Simulation summary

[HSE06+D3] wurtzite LiBr: formation energy = -1.7 eV/atom [expt.: LiBr (Fm-3m): formation enthalpy = -350.2 kJ/mol (298 K)]